Calculated properties

Compound	Space group	Case	Theory	Result
δ-AuSn	-	+3% [1-100] uniaxial strain	PBEsol+SOC	electronic DOS in a window of about ±0.2 eV centered on the Fermi energy 0.341 states/eV per atom; avg. Fermi velocity v<sub>F</sub> 10.66 10⁵ m/s; total energy per atom referenced to zero strain 3.375 meV/atom; uniaxial stress (tension positive) 1.615 GPa
Sc<sub>6</sub>Al<sub>2</sub>CN	Fm-3m, no. 225	+2.4% [111] uniaxial strain	r2SCAN	electronic DOS in a window of about ±0.2 eV centered on the Fermi energy 0.323 states/eV per atom; total energy per atom referenced to zero strain 6.608 meV/atom; uniaxial stress (tension positive) 4.942 GPa
Pt3Rh	Pm-3m	at 4 GPa	WC	electronic DOS in a window of about ±0.2 eV centered on the Fermi energy 1.798 states/eV per atom; avg. Fermi velocity v<sub>F</sub> 3.191 10⁵ m/s
W<sub>3</sub>Al<sub>2</sub>	P4/mbm, no. 127	-	HSE06	electronic DOS in a window of about ±0.2 eV centered on the Fermi energy 0.503 states/eV per atom
TaHf<sub>2</sub>Mo<sub>3</sub>Al<sub>2</sub>	C2, no. 5	keeping the TaNb<sub>2</sub>Mo<sub>3</sub>Al<sub>2</sub> lattice	HSE06	electronic DOS in a window of about ±0.2 eV centered on the Fermi energy 0.616 states/eV per atom
B2 FeSi	-	at 12 GPa	LDA	electronic DOS in a window of about ±0.2 eV centered on the Fermi energy 0.355 states/eV per atom; avg. Fermi velocity v<sub>F</sub> 2.216 10⁵ m/s
ScGaAl	P-6m2, no. 187	-	HSE06	electronic DOS in a window of about ±0.2 eV centered on the Fermi energy 0.316 states/eV per atom; avg. Fermi velocity v<sub>F</sub> 6.725 10⁵ m/s
TiVB<sub>4</sub>	P6/mmm, no. 191	-	HSE06	electronic DOS in a window of about ±0.2 eV centered on the Fermi energy 0.244 states/eV per atom
HfNb<sub>2</sub>Mo<sub>3</sub>	Cmmm, no. 65	keeping the TiNb<sub>2</sub>Mo<sub>3</sub> lattice	r2SCAN	electronic DOS in a window of about ±0.2 eV centered on the Fermi energy 0.913 states/eV per atom
BaMgSiSn2	I-4m2	-	r2SCAN	electronic DOS in a window of about ±0.2 eV centered on the Fermi energy 0.270 states/eV per atom
MoRuGe	P-6m2, no. 187	-	PBEsol+SOC	electronic DOS in a window of about ±0.2 eV centered on the Fermi energy 0.380 states/eV per atom; avg. Fermi velocity v<sub>F</sub> 5.101 10⁵ m/s
Hf<sub>2</sub>MnFeRu<sub>4</sub>	I4/mmm, no. 139	-	PBEsol	electronic DOS in a window of about ±0.2 eV centered on the Fermi energy 0.697 states/eV per atom; spin polarization P close to the Fermi level 35.42 %; polycrystalline shear modulus in the Voigt-Reuss-Hill approximation 104.9 GPa; aggregate Young's modulus Y (VRH) 271.2 GPa; c<sub>11</sub> 335.2 GPa; c<sub>12</sub> 147.4 GPa
MnCoRuSn	Pmmm, no. 47	-	optB88-vdW	electronic DOS in a window of about ±0.2 eV centered on the Fermi energy 0.582 states/eV per atom; avg. Fermi velocity v<sub>F</sub> 2.089 10⁵ m/s; spin polarization P close to the Fermi level 76.43 %; largest local spin magnetic moment μ<sub>spin</sub> 3.227 Bohr magnetons
BaCa<sub>4</sub>Cd	P4/mmm, no. 123	(001) in-plane biaxial strain of +3%, no out-of-plane cell relaxation	PBEsol	electronic DOS in a window of about ±0.2 eV centered on the Fermi energy 1.122 states/eV per atom; total energy per atom referenced to zero strain 8.843 meV/atom; mean biaxial stress (tension positive) 1.170 GPa
Ti<sub>4</sub>Si<sub>3</sub>Ge	Cmmm, no. 65	-	vdW-DF3-opt1	electronic DOS in a window of about ±0.2 eV centered on the Fermi energy 0.571 states/eV per atom
YScGe<sub>2</sub>	Amm2, no. 38	-	MS-B86bl	electronic DOS in a window of about ±0.2 eV centered on the Fermi energy 0.489 states/eV per atom; avg. Fermi velocity v<sub>F</sub> 4.704 10⁵ m/s